{"formula": "pseudobrookite magnesium dititanate", "case": "magnesium-site iron, on 1 of 6 sublattice sites", "xc": "DFT-PBEsol", "ΔE_sub [eV]": 4.03}
{"formula": "CdK2AsH", "sg": "#11", "case": "cadmium-site indium, on 1 of 8 sublattice sites", "xc": "hybrid DFT (HSE06)", "remark": "doubtful: it includes the strain energy of another functional's geometry", "ΔE_sub [eV]": 0.98}
{"formula": "neptunium", "sg": "#129", "case": "yttrium at a substitutional site (site 2 of 2), on 1 of 32 sublattice sites", "xc": "DFT-PBEsol", "ΔE_sub [eV]": 2.13}
{"formula": "IrPS3Se", "sg": "P-1", "case": "Bi substituting for Se, 1 in 6", "xc": "rVV10", "ΔE_sub [eV]": 1.20}
{"formula": "InSc4YN6", "sg": "#156", "case": "scandium-site titanium (site 3 of 4), on 1 of 12 sublattice sites", "xc": "DFT (LDA)", "remark": "doubtful: it includes the strain energy of another functional's geometry", "ΔE_sub [eV]": 0.28}
{"formula": "tantalum ditelluride", "case": "tantalum-site bismuth in a sheet, on 1 of 12 sublattice sites", "xc": "PET-OMat-S (machine-learned potential)", "ΔE_sub [eV]": 1.28}
{"formula": "KTO", "sg": "#221", "case": "potassium-site lead, on 1 of 8 sublattice sites", "xc": "hybrid DFT (HSE06)", "remark": "doubtful: it includes the strain energy of another functional's geometry", "ΔE_sub [eV]": 2.89}
{"formula": "Nb3S4", "sg": "P63/m", "case": "Al substituting for Nb, 1 in 12", "xc": "DFT-PBEsol", "ΔE_sub [eV]": 1.41}
{"formula": "Al2Mo4WTa", "sg": "#166", "case": "tantalum-site hafnium, on 1 of 4 sublattice sites", "xc": "MACE-MPA-0 (machine-learned potential)", "ΔE_sub [eV]": 0.35}
{"formula": "YTaGe", "sg": "P4/nmm", "case": "Ga substituting for Ge, 1 in 8", "xc": "DFT-PBEsol", "ΔE_sub [eV]": 0.84}
{"formula": "Cr3TiC2Si2", "sg": "#156", "case": "carbon-site germanium (next to 3 Cr and 3 Ti), on 1 of 8 sublattice sites", "xc": "DFT (r2SCAN)", "remark": "doubtful: it includes the strain energy of another functional's geometry", "ΔE_sub [eV]": 4.29}
{"formula": "Al5InBa5", "sg": "#187", "case": "aluminum-site cadmium (4-fold site), on 1 of 15 sublattice sites", "xc": "rev-vdW-DF2", "remark": "doubtful: it includes the strain energy of another functional's geometry", "ΔE_sub [eV]": 0.35}
{"formula": "SnSb2Te4", "sg": "#166", "case": "tin-site copper, on 1 of 4 sublattice sites", "xc": "rVV10", "ΔE_sub [eV]": 1.19}
{"formula": "ZnTi2N MAX phase", "case": "zinc-site molybdenum, on 1 of 8 sublattice sites", "xc": "DFT (r2SCAN)", "ΔE_sub [eV]": 1.02}
{"formula": "MgLi2Cl4", "sg": "#65", "case": "magnesium-site zinc, on 1 of 4 sublattice sites", "xc": "hybrid DFT (HSE06)", "remark": "doubtful: it includes the strain energy of another functional's geometry", "ΔE_sub [eV]": 2.30}
{"formula": "Zr2GaSb3", "sg": "P-4m2", "case": "Nb substituting for Zr, 1 in 8", "xc": "DFT (r2SCAN)", "ΔE_sub [eV]": 1.06}